{"formula": "Co7 Ge1 Sc4", "sg": "P-3m1", "case": "interstitial hydrogen atom (H_i)", "xc": "r²SCAN", "interstitial hydrogen binding energy [eV]": 0.12, "relaxation volume of one H interstitial [Å³]": 3.3, "ΔM_tot of the cell on adding one H atom [μB]": 0.05, "drop in the cell's total magnetization with one H atom added [μB]": -0.05}
{"formula": "Cd1 Mg3 Sb4 Sc4 Te4", "sg": "P4/mmm", "case": "interstitial hydrogen atom (H_i)", "xc": "r2SCAN+rVV10", "interstitial hydrogen binding energy [eV]": -0.91, "relaxation volume of one H interstitial [Å³]": 2.4, "ΔM_tot of the cell on adding one H atom [μB]": 0.00}
{"formula": "Ba6Y6RhPd24Zn8", "sg": "Amm2", "case": "interstitial H", "xc": "r²SCAN", "interstitial hydrogen binding energy [eV]": 1.22, "relaxation volume of one H interstitial [Å³]": -5.5, "ΔM_tot of the cell on adding one H atom [μB]": 0.00}
{"formula": "Pt7 Sc4 Si2", "sg": "Pbam", "case": "interstitial hydrogen atom (H_i)", "xc": "r²SCAN", "interstitial hydrogen binding energy [eV]": -0.16, "relaxation volume of one H interstitial [Å³]": 4.4, "ΔM_tot of the cell on adding one H atom [μB]": 0.00}
{"formula": "Ca3Pd15Bi2", "sg": "P63/mmc", "case": "interstitial H", "xc": "r²SCAN", "interstitial hydrogen binding energy [eV]": 0.87, "relaxation volume of one H interstitial [Å³]": 3.0, "ΔM_tot of the cell on adding one H atom [μB]": 0.00}
{"formula": "Dy3 Ni6 Si2", "sg": "Im-3m", "case": "interstitial hydrogen atom (H_i)", "xc": "r²SCAN", "remark": "4f moments left out", "interstitial hydrogen binding energy [eV]": 1.02, "relaxation volume of one H interstitial [Å³]": -0.5, "ΔM_tot of the cell on adding one H atom [μB]": 0.00}
{"formula": "CaYbNi4", "sg": "F-43m", "case": "interstitial H", "xc": "r²SCAN", "interstitial hydrogen binding energy [eV]": 0.32, "relaxation volume of one H interstitial [Å³]": 5.7, "ΔM_tot of the cell on adding one H atom [μB]": 0.39}
{"formula": "Th2Ni17-type Y2Ni17", "case": "interstitial hydrogen atom (H_i)", "xc": "r²SCAN", "interstitial hydrogen binding energy [eV]": 0.28, "relaxation volume of one H interstitial [Å³]": 1.6, "ΔM_tot of the cell on adding one H atom [μB]": -0.48, "drop in the cell's total magnetization with one H atom added [μB]": 0.48}
{"formula": "C4 Ta1 W1 Zr2", "sg": "R-3m", "case": "interstitial hydrogen atom (H_i)", "xc": "r²SCAN", "interstitial hydrogen binding energy [eV]": -1.44, "relaxation volume of one H interstitial [Å³]": 5.2, "ΔM_tot of the cell on adding one H atom [μB]": 0.00}
{"formula": "Al6 Sc2 Ti1", "sg": "I41/amd", "case": "interstitial hydrogen atom (H_i)", "xc": "r²SCAN", "interstitial hydrogen binding energy [eV]": -0.14, "relaxation volume of one H interstitial [Å³]": 2.1, "ΔM_tot of the cell on adding one H atom [μB]": 0.33}
{"formula": "Ge6 Pd1 Y2", "sg": "C2/m", "case": "interstitial hydrogen atom (H_i)", "xc": "r²SCAN", "remark": "in a cell of 18 atoms", "interstitial hydrogen binding energy [eV]": -0.45, "relaxation volume of one H interstitial [Å³]": 1.6}
{"formula": "Ni3 Sn4", "sg": "C2/m", "case": "interstitial hydrogen atom (H_i)", "xc": "r²SCAN", "interstitial hydrogen binding energy [eV]": -0.49, "relaxation volume of one H interstitial [Å³]": 4.6, "ΔM_tot of the cell on adding one H atom [μB]": 0.00}
{"formula": "B6 Hf1 Ta2", "sg": "P6/mmm", "case": "interstitial hydrogen atom (H_i)", "xc": "PBEsol", "interstitial hydrogen binding energy [eV]": -2.24, "relaxation volume of one H interstitial [Å³]": 2.8, "ΔM_tot of the cell on adding one H atom [μB]": 0.00}
{"formula": "Ge1 Mo1 Si1", "sg": "I4mm", "case": "interstitial hydrogen atom (H_i)", "xc": "r²SCAN", "interstitial hydrogen binding energy [eV]": -1.13, "relaxation volume of one H interstitial [Å³]": 3.6, "ΔM_tot of the cell on adding one H atom [μB]": 0.00}
{"formula": "As2 V1", "sg": "C2/m", "case": "interstitial hydrogen atom (H_i)", "xc": "r²SCAN", "interstitial hydrogen binding energy [eV]": -0.81, "relaxation volume of one H interstitial [Å³]": 4.9, "ΔM_tot of the cell on adding one H atom [μB]": 0.00}
{"formula": "LuScPd", "sg": "Pnma", "case": "interstitial H", "xc": "r²SCAN", "interstitial hydrogen binding energy [eV]": 0.68, "relaxation volume of one H interstitial [Å³]": 1.1, "ΔM_tot of the cell on adding one H atom [μB]": 0.00}